DFT results

| Formula | Symmetry | Case | Theory | Remark | Result |
|---|---|---|---|---|---|
| Al2Pt3Ti | P-3m1, trigonal | - | PET-OMat-S (machine-learned potential) | - | G_Hill 49.37 GPa; polycrystalline Young's modulus (Hill) 135.4 GPa; C11 284.8 GPa; C12 149.6 GPa; C13 128.9 GPa; C33 218.8 GPa |
| GaTlSeTe | R3m, rhombohedral | +2.4% shear strain between [1-100] and [0001] | PBE+D3(BJ) | - | strain energy Es 0.814 meV atom⁻¹; shearing stress (τ) 0.377 GPa |
| SnAg2MgS4 | I-4, tetragonal | - | GGA-PBEsol | - | unit-cell edge length a 5.741 angstrom; unit-cell edge length c 11.26 angstrom; calculated density 4.358 g/cm3; avg. NN distance rNN 2.446 angstrom |
| SnZnLi3 | R3m, rhombohedral | +2.4% uniaxial strain along [0001] | GGA-PBEsol | - | density of electronic states g(E) within roughly 0.2 eV on either side of the Fermi level 0.216 states/eV per atom |
| Al2GaInO6 | Cm, monoclinic | - | GGA-PBEsol | - | hole effective mass (harmonic mean over directions) 3.236 m0; G_Hill 71.14 GPa; polycrystalline Young's modulus (Hill) 186.4 GPa; ν (Hill average) 0.310; aggregate compressional wave velocity VP 7.126 km s⁻¹ |
| goethite (HFeO2) | Pnma | -0.75% biaxial strain in the (001) plane | GGA-PBE | not the ground state; doubtful | density of electronic states g(E) within roughly 0.4 eV on either side of the Fermi level 0.768 states/eV per atom; spin polarization near the Fermi level -26.83 %; strain energy Es 0.958 meV atom⁻¹ |
| NbTaLi2O6 | C2, monoclinic | +1% uniaxial strain along [010], other dimensions held | GGA-PBE | doubtful | conduction-band effective mass 4.09 m0 |
| Ca2FeI6 | Fm-3m | - | DFT-LDA | - | calculated density 5.425 g/cm3; avg. NN distance rNN 2.766 angstrom; unit-cell edge length a 10.32 angstrom; avg. NN distance at the Ca site (12 neighbors) 3.649 angstrom |
| Co4N | P-43m, cubic | - | GGA-PBE | - | volume per atom 10.5 Å^3/atom |
| Ga2AsBi | P-4m2 | - | GGA-PBEsol | doubtful: the cell is unstable against strain in DFT | C11 42.57 GPa; C12 76.03 GPa; C13 37.76 GPa; C33 74.21 GPa; C44 19.99 GPa; G_Hill 23.72 GPa |
| ordered Hf0.5Zr0.5S2 | P-3m1, trigonal | - | PET-OMat-S+D3(BJ) (machine-learned potential) | - | volume per atom 21.7 Å^3/atom |
| WS3 | P4/nmm, tetragonal | - | r²SCAN | - | volume per atom 30.2 Å^3/atom |
| GeSn2N4 | Pm, monoclinic | - | HSE06@PBE | - | theoretical lowest direct band-gap energy E_dir 1.342 eV |
| HgZnSe2 | P3m1 | at 1 GPa | Stillinger-Weber (force field) | - | frequency of the lowest Γ-point optical mode (negative values denote imaginary frequencies) 56.77 cm-1 |
| NbTiPb2O6 | P4/mmm, tetragonal | - | GGA-PBEsol | doubtful: it includes the strain energy of another functional's geometry | E_f -2.30 eV atom⁻¹ |
| Pb4SSe3 | Pmmm | - | SCAN | - | E_f -0.61 eV atom⁻¹ |